Within PET-MAD-S 1.6 (machine-learned potential), Sn4SSe2Te [R3m, no. 160] is found to have a lowest optical phonon at the zone centre (negative if imaginary) of 34.66 cm⁻¹.